Relaxed structures from a DFT study of these cases:
- a 2-atom Nb cluster on bare rutile TiO2(110)
- a single Nb adatom on bare rutile TiO2(110)
- a 3-atom Nb cluster on bare rutile TiO2(110)
- a 4-atom Nb cluster on bare rutile TiO2(110)
- a 5-atom Nb cluster on bare rutile TiO2(110)
- a 6-atom Nb cluster on bare rutile TiO2(110)

They can include metastable forms and reference structures, such as a clean host or a free molecule. Learned potentials proposed many of the starting structures, and made any amorphous part.

A slab (H12Nb4O78Ti36, net moment 2.1 μB), relaxed in PBEsol with the first 54 atoms held:
130
Lattice="10.9719 0 0 3.3121 10.4601 0 0 0 28.6" pbc="T T F"
H 0.693 0.504 2
H 3.074 2.247 2
H 5.455 3.991 2
H 7.836 5.734 2
H 10.216 7.477 2
H 12.597 9.221 2
H 6.2 1.511 2.433
O 2.484 1.582 2.391
O 4.865 3.325 2.391
H 8.581 3.255 2.433
H 10.962 4.998 2.433
O 7.245 5.068 2.391
H 2.371 6.741 2.433
O 9.626 6.812 2.391
H 4.751 8.485 2.433
O 12.007 8.555 2.391
H 7.132 10.228 2.433
O 3.415 10.298 2.391
O 6.676 0.872 3.001
O 9.057 2.615 3.001
O 11.438 4.358 3.001
O 2.846 6.102 3.001
O 5.227 7.845 3.001
O 7.608 9.588 3.001
Ti 0 0 4.27
Ti 5.486 0 4.27
O 9.032 0.152 4.27
O 4.321 1.591 4.27
Ti 2.381 1.743 4.27
Ti 7.867 1.743 4.27
O 11.413 1.895 4.27
O 6.701 3.335 4.27
Ti 4.761 3.487 4.27
Ti 10.247 3.487 4.27
O 2.821 3.639 4.27
O 9.082 5.078 4.27
Ti 1.656 5.23 4.27
Ti 7.142 5.23 4.27
O 5.202 5.382 4.27
O 11.463 6.822 4.27
Ti 4.037 6.973 4.27
Ti 9.523 6.973 4.27
O 7.583 7.125 4.27
O 2.871 8.565 4.27
Ti 6.417 8.717 4.27
Ti 11.903 8.717 4.27
O 9.964 8.869 4.27
O 5.252 10.308 4.27
O 6.676 0.872 5.538
O 9.057 2.615 5.538
O 11.438 4.358 5.538
O 2.846 6.102 5.538
O 5.227 7.845 5.538
O 7.608 9.588 5.538
O 2.388 1.721 6.299
O 4.769 3.466 6.315
O 7.163 5.217 6.314
O 9.556 6.97 6.314
O 11.939 8.715 6.298
O 3.335 10.449 6.3
Ti 5.94 4.332 7.436
Ti 8.382 6.113 7.436
Ti 3.508 2.546 7.491
Ti 9.064 2.604 7.518
O 7.11 2.768 7.544
O 2.414 4.186 7.543
Ti 11.449 4.37 7.546
O 9.509 4.526 7.544
O 4.804 5.915 7.531
Ti 2.861 6.072 7.549
O 7.204 7.673 7.531
Ti 5.248 7.837 7.515
Ti 10.812 7.901 7.492
O 9.576 9.429 7.549
O 8.619 0.719 7.577
Ti 1.166 0.842 7.567
Ti 6.675 0.869 7.562
O 4.739 1.012 7.56
O 11.008 2.47 7.577
O 11.899 6.256 7.556
O 3.307 7.972 7.589
Ti 7.637 9.573 7.564
Ti 13.156 9.603 7.564
O 5.696 9.721 7.591
O 2.416 1.751 8.847
O 11.899 8.698 8.847
O 3.327 10.455 8.789
O 4.791 3.491 8.875
O 7.156 5.224 8.871
O 9.522 6.958 8.874
O 8.987 2.715 9.51
O 5.336 7.715 9.509
O 6.598 0.897 9.594
O 11.45 4.453 9.586
O 2.871 5.98 9.587
O 7.723 9.535 9.594
Ti 4.804 3.497 10.643
Ti 7.158 5.221 10.636
Ti 9.514 6.944 10.643
O 9.004 0.156 10.721
Ti 7.779 1.784 10.731
O 11.428 1.935 10.705
Ti 10.24 3.59 10.68
Ti 4.08 6.852 10.683
O 2.891 8.502 10.701
Ti 6.537 8.652 10.731
O 5.314 10.283 10.716
Ti 2.496 1.799 10.769
Ti 11.825 8.636 10.769
Ti 3.329 10.45 10.787
O 9.056 5.076 11.05
O 11.391 6.773 11.045
O 4.403 1.654 11.05
O 6.723 3.371 11.06
O 2.926 3.664 11.052
Ti 1.675 5.218 11.116
O 5.262 5.363 11.057
O 7.597 7.068 11.066
O 9.918 8.784 11.056
Ti 8.815 10.448 11.11
O 6.937 0.717 12.144
O 9.258 2.354 12.106
O 11.515 4.077 12.136
O 2.797 6.362 12.138
O 5.062 8.085 12.103
O 7.381 9.726 12.144
Nb 9.108 0.296 12.727
Nb 11.268 1.923 12.709
Nb 3.049 8.51 12.706
Nb 5.217 10.144 12.724

A slab (H12Nb4O78Ti36, net moment 2 μB), relaxed in rev-vdW-DF2 with the first 54 atoms held:
130
Lattice="10.9719 0 0 3.3121 10.4601 0 0 0 28.6" pbc="T T F"
H 0.693 0.504 2
H 3.074 2.247 2
H 5.455 3.991 2
H 7.836 5.734 2
H 10.216 7.477 2
H 12.597 9.221 2
H 6.2 1.511 2.433
O 2.484 1.582 2.391
O 4.865 3.325 2.391
H 8.581 3.255 2.433
H 10.962 4.998 2.433
O 7.245 5.068 2.391
H 2.371 6.741 2.433
O 9.626 6.812 2.391
H 4.751 8.485 2.433
O 12.007 8.555 2.391
H 7.132 10.228 2.433
O 3.415 10.298 2.391
O 6.676 0.872 3.001
O 9.057 2.615 3.001
O 11.438 4.358 3.001
O 2.846 6.102 3.001
O 5.227 7.845 3.001
O 7.608 9.588 3.001
Ti 0 0 4.27
Ti 5.486 0 4.27
O 9.032 0.152 4.27
O 4.321 1.591 4.27
Ti 2.381 1.743 4.27
Ti 7.867 1.743 4.27
O 11.413 1.895 4.27
O 6.701 3.335 4.27
Ti 4.761 3.487 4.27
Ti 10.247 3.487 4.27
O 2.821 3.639 4.27
O 9.082 5.078 4.27
Ti 1.656 5.23 4.27
Ti 7.142 5.23 4.27
O 5.202 5.382 4.27
O 11.463 6.822 4.27
Ti 4.037 6.973 4.27
Ti 9.523 6.973 4.27
O 7.583 7.125 4.27
O 2.871 8.565 4.27
Ti 6.417 8.717 4.27
Ti 11.903 8.717 4.27
O 9.964 8.869 4.27
O 5.252 10.308 4.27
O 6.676 0.872 5.538
O 9.057 2.615 5.538
O 11.438 4.358 5.538
O 2.846 6.102 5.538
O 5.227 7.845 5.538
O 7.608 9.588 5.538
O 2.387 1.721 6.314
O 4.77 3.466 6.327
O 7.163 5.217 6.325
O 9.555 6.969 6.326
O 11.938 8.716 6.312
O 3.333 10.45 6.317
Ti 3.509 2.546 7.513
Ti 9.062 2.605 7.531
Ti 5.94 4.332 7.458
Ti 8.38 6.114 7.459
Ti 5.249 7.837 7.525
Ti 10.811 7.9 7.513
O 8.62 0.717 7.598
Ti 1.166 0.84 7.595
Ti 6.675 0.868 7.6
O 4.738 1.014 7.583
O 11.008 2.467 7.599
O 7.111 2.77 7.563
O 2.417 4.186 7.568
Ti 11.451 4.366 7.572
O 9.507 4.525 7.567
O 4.806 5.918 7.553
Ti 2.859 6.077 7.572
O 11.896 6.257 7.579
O 7.202 7.672 7.553
O 3.305 7.975 7.61
O 9.575 9.427 7.573
Ti 7.636 9.575 7.606
Ti 13.154 9.606 7.591
O 5.693 9.724 7.612
O 3.326 10.455 8.836
O 2.414 1.751 8.885
O 4.792 3.493 8.91
O 7.156 5.225 8.909
O 9.519 6.958 8.909
O 11.9 8.697 8.883
O 8.983 2.708 9.542
O 5.338 7.723 9.54
O 6.608 0.897 9.63
O 11.451 4.445 9.619
O 2.874 5.987 9.617
O 7.712 9.534 9.631
Ti 4.804 3.5 10.687
Ti 10.234 3.581 10.708
Ti 7.158 5.221 10.683
Ti 4.088 6.86 10.703
Ti 9.513 6.942 10.686
O 8.999 0.152 10.797
Ti 2.495 1.798 10.815
Ti 7.782 1.785 10.795
O 11.429 1.941 10.768
O 2.889 8.497 10.763
Ti 11.824 8.64 10.812
Ti 6.532 8.652 10.8
O 5.317 10.287 10.793
Ti 3.328 10.45 10.854
O 4.404 1.653 11.101
O 6.724 3.37 11.119
O 2.922 3.667 11.097
O 9.06 5.07 11.098
O 5.259 5.368 11.106
O 11.395 6.773 11.092
O 7.596 7.067 11.126
O 9.914 8.786 11.107
Ti 1.674 5.219 11.181
Ti 8.816 10.449 11.172
O 6.922 0.727 12.214
O 9.254 2.365 12.164
O 11.507 4.095 12.205
O 2.805 6.346 12.206
O 5.066 8.073 12.158
O 7.39 9.716 12.217
Nb 9.126 0.289 12.823
Nb 11.275 1.953 12.793
Nb 3.041 8.483 12.788
Nb 5.202 10.149 12.82

A slab (H12Nb5O78Ti36, net moment 1 μB), relaxed in r2SCAN+rVV10 with the first 54 atoms held:
131
Lattice="10.9719 0 0 3.3121 10.4601 0 0 0 28.6" pbc="T T F"
H 0.693 0.504 2
H 3.074 2.247 2
H 5.455 3.991 2
H 7.836 5.734 2
H 10.216 7.477 2
H 12.597 9.221 2
H 6.2 1.511 2.433
O 2.484 1.582 2.391
O 4.865 3.325 2.391
H 8.581 3.255 2.433
H 10.962 4.998 2.433
O 7.245 5.068 2.391
H 2.371 6.741 2.433
O 9.626 6.812 2.391
H 4.751 8.485 2.433
O 12.007 8.555 2.391
H 7.132 10.228 2.433
O 3.415 10.298 2.391
O 6.676 0.872 3.001
O 9.057 2.615 3.001
O 11.438 4.358 3.001
O 2.846 6.102 3.001
O 5.227 7.845 3.001
O 7.608 9.588 3.001
Ti 0 0 4.27
Ti 5.486 0 4.27
O 9.032 0.152 4.27
O 4.321 1.591 4.27
Ti 2.381 1.743 4.27
Ti 7.867 1.743 4.27
O 11.413 1.895 4.27
O 6.701 3.335 4.27
Ti 4.761 3.487 4.27
Ti 10.247 3.487 4.27
O 2.821 3.639 4.27
O 9.082 5.078 4.27
Ti 1.656 5.23 4.27
Ti 7.142 5.23 4.27
O 5.202 5.382 4.27
O 11.463 6.822 4.27
Ti 4.037 6.973 4.27
Ti 9.523 6.973 4.27
O 7.583 7.125 4.27
O 2.871 8.565 4.27
Ti 6.417 8.717 4.27
Ti 11.903 8.717 4.27
O 9.964 8.869 4.27
O 5.252 10.308 4.27
O 6.676 0.872 5.538
O 9.057 2.615 5.538
O 11.438 4.358 5.538
O 2.846 6.102 5.538
O 5.227 7.845 5.538
O 7.608 9.588 5.538
O 2.411 1.738 6.303
O 4.793 3.483 6.295
O 7.162 5.218 6.298
O 9.53 6.95 6.294
O 11.918 8.7 6.308
O 3.333 10.448 6.303
Ti 1.244 0.875 7.443
Ti 13.094 9.571 7.439
O 8.634 0.696 7.536
O 11.023 2.449 7.533
Ti 9.072 2.606 7.52
Ti 3.657 2.659 7.484
O 2.427 4.201 7.549
Ti 5.24 7.824 7.52
Ti 10.66 7.781 7.47
O 3.29 7.995 7.55
O 9.557 9.42 7.548
O 5.682 9.745 7.546
Ti 6.691 0.844 7.604
O 4.757 1.02 7.562
O 7.137 2.743 7.585
Ti 11.468 4.336 7.587
Ti 6.009 4.371 7.552
O 9.524 4.491 7.587
O 4.789 5.951 7.572
Ti 2.841 6.103 7.608
Ti 8.312 6.065 7.571
O 11.884 6.242 7.561
O 7.177 7.698 7.573
Ti 7.622 9.594 7.587
O 4.759 3.469 8.831
O 7.154 5.223 8.796
O 9.551 6.978 8.83
O 3.332 10.458 8.849
O 2.379 1.726 8.85
O 11.929 8.719 8.858
O 9.137 2.515 9.511
O 5.184 7.914 9.511
O 6.708 0.772 9.574
O 11.536 4.311 9.574
O 2.788 6.126 9.574
O 7.619 9.659 9.573
Ti 0.052 0.015 10.633
Ti 2.332 1.685 10.641
Ti 11.959 8.735 10.63
Ti 7.92 1.623 10.746
Ti 4.649 3.381 10.739
Ti 10.347 3.418 10.725
Ti 9.648 7.042 10.741
Ti 6.407 8.8 10.724
O 6.694 3.265 10.764
O 9.154 5.068 10.759
Ti 7.15 5.21 10.806
O 5.157 5.364 10.767
Ti 3.963 7.029 10.75
O 7.618 7.164 10.764
O 9.079 0.121 11.037
O 4.273 1.536 11.018
O 2.778 3.578 11.024
O 11.535 6.884 11.019
O 2.879 8.587 11.031
O 10.068 8.887 11.025
O 11.405 1.865 11.09
Ti 1.674 5.208 11.124
O 5.244 10.278 11.083
Ti 8.805 10.452 11.127
O 6.66 1.076 12.142
O 8.893 2.837 12.09
O 11.25 4.466 12.137
O 3.058 5.995 12.141
O 5.411 7.59 12.089
O 7.675 9.347 12.137
Nb 6.863 3.313 12.807
Nb 9.052 4.915 12.807
Nb 5.257 5.51 12.809
Nb 7.439 7.109 12.81
Nb 7.172 5.211 14.788

A slab (H12Nb5O78Ti36, net moment 1.2 μB), relaxed in r2SCAN+rVV10 with the first 54 atoms held:
131
Lattice="10.9719 0 0 3.3121 10.4601 0 0 0 28.6" pbc="T T F"
H 0.693 0.504 2
H 3.074 2.247 2
H 5.455 3.991 2
H 7.836 5.734 2
H 10.216 7.477 2
H 12.597 9.221 2
H 6.2 1.511 2.433
O 2.484 1.582 2.391
O 4.865 3.325 2.391
H 8.581 3.255 2.433
H 10.962 4.998 2.433
O 7.245 5.068 2.391
H 2.371 6.741 2.433
O 9.626 6.812 2.391
H 4.751 8.485 2.433
O 12.007 8.555 2.391
H 7.132 10.228 2.433
O 3.415 10.298 2.391
O 6.676 0.872 3.001
O 9.057 2.615 3.001
O 11.438 4.358 3.001
O 2.846 6.102 3.001
O 5.227 7.845 3.001
O 7.608 9.588 3.001
Ti 0 0 4.27
Ti 5.486 0 4.27
O 9.032 0.152 4.27
O 4.321 1.591 4.27
Ti 2.381 1.743 4.27
Ti 7.867 1.743 4.27
O 11.413 1.895 4.27
O 6.701 3.335 4.27
Ti 4.761 3.487 4.27
Ti 10.247 3.487 4.27
O 2.821 3.639 4.27
O 9.082 5.078 4.27
Ti 1.656 5.23 4.27
Ti 7.142 5.23 4.27
O 5.202 5.382 4.27
O 11.463 6.822 4.27
Ti 4.037 6.973 4.27
Ti 9.523 6.973 4.27
O 7.583 7.125 4.27
O 2.871 8.565 4.27
Ti 6.417 8.717 4.27
Ti 11.903 8.717 4.27
O 9.964 8.869 4.27
O 5.252 10.308 4.27
O 6.676 0.872 5.538
O 9.057 2.615 5.538
O 11.438 4.358 5.538
O 2.846 6.102 5.538
O 5.227 7.845 5.538
O 7.608 9.588 5.538
O 2.387 1.728 6.302
O 4.779 3.477 6.296
O 7.163 5.226 6.298
O 9.558 6.979 6.29
O 11.921 8.706 6.299
O 3.322 10.448 6.294
Ti 3.559 2.587 7.444
Ti 5.988 4.366 7.432
Ti 1.132 0.815 7.503
Ti 6.692 0.863 7.526
O 4.734 1.026 7.533
O 7.128 2.781 7.538
O 2.419 4.182 7.52
O 9.516 4.506 7.542
O 4.815 5.932 7.537
Ti 2.864 6.088 7.509
Ti 8.428 6.159 7.49
O 7.193 7.691 7.541
Ti 7.606 9.588 7.544
O 8.624 0.729 7.571
O 11.003 2.45 7.551
Ti 9.063 2.626 7.56
Ti 11.449 4.336 7.559
O 11.903 6.234 7.584
Ti 5.255 7.837 7.595
Ti 10.762 7.853 7.583
O 3.31 7.978 7.586
O 9.55 9.438 7.58
Ti 13.077 9.555 7.558
O 5.673 9.732 7.551
O 0.03 0.015 8.834
O 4.763 3.486 8.845
O 7.158 5.211 8.841
O 9.532 6.918 8.826
O 11.918 8.726 8.794
O 2.411 1.765 8.854
O 6.618 0.985 9.509
O 2.916 5.975 9.522
O 9.052 2.696 9.595
O 11.454 4.269 9.578
O 5.328 7.801 9.566
O 7.537 9.622 9.562
Ti 4.716 3.477 10.637
Ti 7.113 5.235 10.613
Ti 5.384 0.057 10.686
Ti 2.462 1.794 10.65
Ti 1.663 5.129 10.727
Ti 4.129 6.884 10.712
O 2.965 8.573 10.701
O 9.95 8.923 10.72
Ti 0.128 0.068 10.782
O 9.053 0.22 10.766
Ti 7.774 1.847 10.804
O 11.524 6.793 10.754
Ti 9.508 6.984 10.818
Ti 11.951 8.748 10.802
O 11.499 1.948 11.049
Ti 10.204 3.37 11.003
O 5.233 5.362 11.039
O 7.532 7.059 11.033
O 5.334 10.373 11.015
O 4.359 1.617 11.094
O 6.661 3.364 11.053
O 2.83 3.665 11.137
Ti 6.442 8.711 11.086
O 8.957 4.989 11.164
O 6.862 0.657 12.125
O 2.778 6.39 12.119
O 5.057 7.989 12.138
O 7.857 9.457 12.124
O 9.098 2.361 12.178
O 11.308 4.672 12.22
Nb 3.026 8.52 12.739
Nb 8.874 0.113 12.791
Nb 11.777 6.951 12.813
Nb 9.98 9.015 12.767
Nb 9.67 5.569 13.1

A slab (H12Nb5O78Ti36, net moment 0.5 μB), relaxed in r2SCAN+rVV10 with the first 54 atoms held:
131
Lattice="10.9719 0 0 3.3121 10.4601 0 0 0 28.6" pbc="T T F"
H 0.693 0.504 2
H 3.074 2.247 2
H 5.455 3.991 2
H 7.836 5.734 2
H 10.216 7.477 2
H 12.597 9.221 2
H 6.2 1.511 2.433
O 2.484 1.582 2.391
O 4.865 3.325 2.391
H 8.581 3.255 2.433
H 10.962 4.998 2.433
O 7.245 5.068 2.391
H 2.371 6.741 2.433
O 9.626 6.812 2.391
H 4.751 8.485 2.433
O 12.007 8.555 2.391
H 7.132 10.228 2.433
O 3.415 10.298 2.391
O 6.676 0.872 3.001
O 9.057 2.615 3.001
O 11.438 4.358 3.001
O 2.846 6.102 3.001
O 5.227 7.845 3.001
O 7.608 9.588 3.001
Ti 0 0 4.27
Ti 5.486 0 4.27
O 9.032 0.152 4.27
O 4.321 1.591 4.27
Ti 2.381 1.743 4.27
Ti 7.867 1.743 4.27
O 11.413 1.895 4.27
O 6.701 3.335 4.27
Ti 4.761 3.487 4.27
Ti 10.247 3.487 4.27
O 2.821 3.639 4.27
O 9.082 5.078 4.27
Ti 1.656 5.23 4.27
Ti 7.142 5.23 4.27
O 5.202 5.382 4.27
O 11.463 6.822 4.27
Ti 4.037 6.973 4.27
Ti 9.523 6.973 4.27
O 7.583 7.125 4.27
O 2.871 8.565 4.27
Ti 6.417 8.717 4.27
Ti 11.903 8.717 4.27
O 9.964 8.869 4.27
O 5.252 10.308 4.27
O 6.676 0.872 5.538
O 9.057 2.615 5.538
O 11.438 4.358 5.538
O 2.846 6.102 5.538
O 5.227 7.845 5.538
O 7.608 9.588 5.538
O 0.023 0.009 6.293
O 2.397 1.738 6.305
O 4.787 3.493 6.306
O 7.16 5.236 6.301
O 9.523 6.971 6.294
O 11.898 8.704 6.268
Ti 3.616 2.627 7.444
Ti 13.048 9.541 7.444
O 8.625 0.715 7.546
Ti 1.182 0.866 7.462
O 4.745 1.034 7.533
O 11.009 2.434 7.546
O 2.437 4.197 7.534
Ti 6.031 4.418 7.503
Ti 11.453 4.36 7.521
Ti 10.682 7.828 7.543
O 3.284 7.989 7.518
Ti 7.601 9.578 7.486
O 5.666 9.743 7.537
Ti 6.685 0.888 7.585
Ti 9.063 2.601 7.56
O 7.131 2.772 7.554
O 9.517 4.497 7.574
O 4.805 5.957 7.581
Ti 2.867 6.093 7.563
Ti 8.377 6.118 7.58
O 11.896 6.239 7.573
O 7.151 7.699 7.609
Ti 5.206 7.861 7.641
O 9.549 9.447 7.587
O 7.133 5.213 8.845
O 9.538 6.969 8.787
O 11.956 8.736 8.763
O 3.362 10.406 8.84
O 2.414 1.728 8.862
O 4.755 3.467 8.86
O 11.54 4.244 9.503
O 7.514 9.698 9.51
O 6.658 0.973 9.593
O 9.073 2.565 9.571
O 2.911 6.107 9.586
O 5.05 7.938 9.652
Ti 5.401 0.04 10.631
Ti 3.417 10.448 10.633
Ti 2.467 1.743 10.656
Ti 4.712 3.443 10.652
Ti 10.356 3.372 10.711
Ti 1.8 5.173 10.743
O 11.477 6.738 10.725
O 7.516 7.137 10.708
Ti 11.93 8.642 10.68
O 9.976 8.916 10.688
O 9.075 5.008 10.751
Ti 7.025 5.185 10.793
Ti 9.491 6.952 10.808
O 9.153 0.243 10.862
Ti 6.341 8.758 10.872
Ti 7.9 1.841 11.037
O 11.475 1.854 11.013
O 5.12 5.338 11.04
O 4.371 1.569 11.135
O 6.64 3.306 11.064
O 2.813 3.599 11.11
Ti 4.054 6.992 11.147
O 5.293 10.352 11.144
O 2.86 8.75 11.411
O 9.066 2.834 12.147
O 11.249 4.544 12.114
O 7.855 9.38 12.113
O 2.583 6.216 12.155
O 5.446 7.627 12.238
O 7.093 0.572 12.278
Nb 9.234 5.031 12.768
Nb 11.365 6.635 12.77
Nb 7.599 7.232 12.751
Nb 9.925 8.95 12.752
Nb 12.254 9.926 12.781

A slab (H12Nb5O78Ti36, net moment 0.1 μB), relaxed in r2SCAN+rVV10 with the first 54 atoms held:
131
Lattice="10.9719 0 0 3.3121 10.4601 0 0 0 28.6" pbc="T T F"
H 0.693 0.504 2
H 3.074 2.247 2
H 5.455 3.991 2
H 7.836 5.734 2
H 10.216 7.477 2
H 12.597 9.221 2
H 6.2 1.511 2.433
O 2.484 1.582 2.391
O 4.865 3.325 2.391
H 8.581 3.255 2.433
H 10.962 4.998 2.433
O 7.245 5.068 2.391
H 2.371 6.741 2.433
O 9.626 6.812 2.391
H 4.751 8.485 2.433
O 12.007 8.555 2.391
H 7.132 10.228 2.433
O 3.415 10.298 2.391
O 6.676 0.872 3.001
O 9.057 2.615 3.001
O 11.438 4.358 3.001
O 2.846 6.102 3.001
O 5.227 7.845 3.001
O 7.608 9.588 3.001
Ti 0 0 4.27
Ti 5.486 0 4.27
O 9.032 0.152 4.27
O 4.321 1.591 4.27
Ti 2.381 1.743 4.27
Ti 7.867 1.743 4.27
O 11.413 1.895 4.27
O 6.701 3.335 4.27
Ti 4.761 3.487 4.27
Ti 10.247 3.487 4.27
O 2.821 3.639 4.27
O 9.082 5.078 4.27
Ti 1.656 5.23 4.27
Ti 7.142 5.23 4.27
O 5.202 5.382 4.27
O 11.463 6.822 4.27
Ti 4.037 6.973 4.27
Ti 9.523 6.973 4.27
O 7.583 7.125 4.27
O 2.871 8.565 4.27
Ti 6.417 8.717 4.27
Ti 11.903 8.717 4.27
O 9.964 8.869 4.27
O 5.252 10.308 4.27
O 6.676 0.872 5.538
O 9.057 2.615 5.538
O 11.438 4.358 5.538
O 2.846 6.102 5.538
O 5.227 7.845 5.538
O 7.608 9.588 5.538
O 2.41 1.738 6.3
O 4.792 3.482 6.291
O 7.163 5.219 6.296
O 9.53 6.951 6.29
O 11.918 8.701 6.305
O 3.332 10.448 6.3
Ti 1.241 0.877 7.447
Ti 13.097 9.572 7.444
O 8.638 0.69 7.533
O 11.028 2.444 7.528
Ti 9.073 2.604 7.519
Ti 3.653 2.657 7.483
O 2.432 4.197 7.546
Ti 5.239 7.829 7.52
Ti 10.662 7.785 7.469
O 3.285 8.001 7.546
O 9.559 9.414 7.546
O 5.678 9.751 7.54
Ti 6.689 0.846 7.597
O 4.755 1.026 7.558
O 7.135 2.748 7.582
Ti 11.467 4.34 7.581
Ti 6.007 4.372 7.555
O 9.52 4.495 7.586
O 4.793 5.947 7.569
Ti 2.842 6.101 7.6
Ti 8.311 6.065 7.571
O 11.879 6.246 7.558
O 7.179 7.693 7.573
Ti 7.622 9.595 7.581
O 0.021 -0.001 8.846
O 2.377 1.724 8.849
O 4.759 3.469 8.829
O 7.154 5.223 8.796
O 9.552 6.979 8.83
O 11.931 8.72 8.856
O 9.139 2.513 9.51
O 5.181 7.918 9.509
O 6.711 0.773 9.572
O 11.534 4.309 9.573
O 2.788 6.13 9.573
O 7.616 9.66 9.573
Ti 0.054 0.018 10.639
Ti 2.329 1.683 10.644
Ti 11.959 8.735 10.63
Ti 7.917 1.623 10.74
Ti 4.652 3.384 10.736
Ti 10.35 3.42 10.723
Ti 3.961 7.027 10.746
Ti 9.645 7.041 10.74
Ti 6.407 8.803 10.722
O 6.693 3.265 10.761
O 9.154 5.07 10.761
Ti 7.149 5.21 10.811
O 5.156 5.363 10.766
O 7.619 7.165 10.764
O 9.078 0.12 11.037
O 4.271 1.54 11.018
O 2.78 3.576 11.024
O 11.535 6.886 11.017
O 2.878 8.588 11.032
O 10.069 8.888 11.021
O 11.404 1.867 11.1
Ti 1.674 5.207 11.126
O 5.244 10.277 11.093
Ti 8.803 10.454 11.126
O 6.659 1.074 12.141
O 8.888 2.84 12.096
O 11.254 4.468 12.137
O 3.055 5.995 12.141
O 5.412 7.585 12.095
O 7.677 9.352 12.136
Nb 6.859 3.308 12.808
Nb 9.046 4.914 12.808
Nb 5.254 5.509 12.811
Nb 7.439 7.107 12.811
Nb 7.157 5.2 14.787

A slab (H12Nb5O78Ti36, net moment 1.5 μB), relaxed in r2SCAN+rVV10 with the first 54 atoms held:
131
Lattice="10.9719 0 0 3.3121 10.4601 0 0 0 28.6" pbc="T T F"
H 0.693 0.504 2
H 3.074 2.247 2
H 5.455 3.991 2
H 7.836 5.734 2
H 10.216 7.477 2
H 12.597 9.221 2
H 6.2 1.511 2.433
O 2.484 1.582 2.391
O 4.865 3.325 2.391
H 8.581 3.255 2.433
H 10.962 4.998 2.433
O 7.245 5.068 2.391
H 2.371 6.741 2.433
O 9.626 6.812 2.391
H 4.751 8.485 2.433
O 12.007 8.555 2.391
H 7.132 10.228 2.433
O 3.415 10.298 2.391
O 6.676 0.872 3.001
O 9.057 2.615 3.001
O 11.438 4.358 3.001
O 2.846 6.102 3.001
O 5.227 7.845 3.001
O 7.608 9.588 3.001
Ti 0 0 4.27
Ti 5.486 0 4.27
O 9.032 0.152 4.27
O 4.321 1.591 4.27
Ti 2.381 1.743 4.27
Ti 7.867 1.743 4.27
O 11.413 1.895 4.27
O 6.701 3.335 4.27
Ti 4.761 3.487 4.27
Ti 10.247 3.487 4.27
O 2.821 3.639 4.27
O 9.082 5.078 4.27
Ti 1.656 5.23 4.27
Ti 7.142 5.23 4.27
O 5.202 5.382 4.27
O 11.463 6.822 4.27
Ti 4.037 6.973 4.27
Ti 9.523 6.973 4.27
O 7.583 7.125 4.27
O 2.871 8.565 4.27
Ti 6.417 8.717 4.27
Ti 11.903 8.717 4.27
O 9.964 8.869 4.27
O 5.252 10.308 4.27
O 6.676 0.872 5.538
O 9.057 2.615 5.538
O 11.438 4.358 5.538
O 2.846 6.102 5.538
O 5.227 7.845 5.538
O 7.608 9.588 5.538
O 2.411 1.717 6.316
O 4.782 3.462 6.312
O 7.175 5.24 6.296
O 9.537 6.972 6.314
O 11.902 8.702 6.297
O 3.34 10.442 6.309
Ti 6.027 4.395 7.447
O 8.638 0.707 7.528
Ti 1.19 0.847 7.472
Ti 6.712 0.887 7.504
O 11.019 2.437 7.535
Ti 3.6 2.613 7.469
O 7.139 2.776 7.535
O 2.433 4.182 7.538
Ti 11.453 4.344 7.507
O 4.803 5.93 7.528
Ti 5.209 7.821 7.507
O 3.283 7.984 7.535
Ti 13.055 9.541 7.457
Ti 7.62 9.579 7.488
O 4.751 1.026 7.594
Ti 9.076 2.604 7.551
O 9.515 4.497 7.593
Ti 2.859 6.085 7.552
Ti 8.393 6.131 7.585
O 11.896 6.24 7.59
O 7.164 7.692 7.599
Ti 10.687 7.81 7.58
O 9.559 9.448 7.596
O 5.673 9.732 7.589
O 7.13 5.203 8.825
O 9.523 6.99 8.828
O 11.948 8.729 8.824
O 0.033 0.001 8.871
O 2.388 1.735 8.867
O 4.766 3.472 8.876
O 11.513 4.266 9.539
O 6.796 1.017 9.563
O 9.094 2.533 9.597
O 2.924 6.046 9.596
O 5.06 7.781 9.563
O 7.59 9.624 9.596
Ti 5.565 0.149 10.564
Ti 6.27 8.685 10.567
Ti 0.1 0.041 10.664
Ti 2.362 1.704 10.66
Ti 4.723 3.441 10.652
Ti 10.27 3.402 10.728
Ti 7.074 5.121 10.695
Ti 1.743 5.187 10.728
O 7.471 7.101 10.718
Ti 12.051 8.778 10.693
O 10.033 8.982 10.717
O 9.063 5.054 10.753
O 11.508 6.844 10.754
Ti 9.492 7.041 10.882
O 9.125 0.172 11.041
O 4.329 1.574 11.036
O 6.631 3.292 11.049
O 5.169 5.29 11.035
Ti 7.931 1.738 11.121
O 11.451 1.916 11.112
O 2.836 3.604 11.057
Ti 4.023 6.936 11.122
O 2.941 8.602 11.061
O 5.329 10.293 11.096
O 6.739 0.618 12.173
O 9.022 2.855 12.171
O 11.211 4.691 12.161
O 2.644 6.191 12.174
O 5.465 7.689 12.175
Nb 9.208 5.042 12.848
Nb 11.488 6.71 12.846
Nb 7.436 7.331 12.766
Nb 9.824 9.089 12.762
O 8.566 8.303 14.108
Nb 9.689 6.77 14.722
